First-principles data

1. CsK2CdF5 in Immm, neutral fluorine vacancy (next to 1 Cd), 36-site supercell, all Δμ = 0 relative to the elemental phases: GGA-PBEsol formation energy 5.19 eV
2. CuBS2 in I-42d, tantalum on the copper site, on 1 of 8 sublattice sites: GGA-PBEsol energy of substitution 3.44 eV